Simulation summary

aqueous conversion of [Ti(C3H5O3)(OH)(H2O)3]²⁺ (distorted octahedral, singlet, ligand bound by 1 alcohol O and 1 carboxyl O, protonated at carboxyl O) to [Ti(C3H5O3)(OH)(H2O)4]²⁺ (octahedral, singlet, ligand bound by 1 alcohol O, protonated at carboxyl O), balanced by liquid water; ligand, in any protonation state: L-lactate by LC-ωPBE-D3(BJ)/SMD//B3LYP-D4 with no outer waters (remark: not checked against measurements) → standard Gibbs energy change at 25 °C 9.4 kJ/mol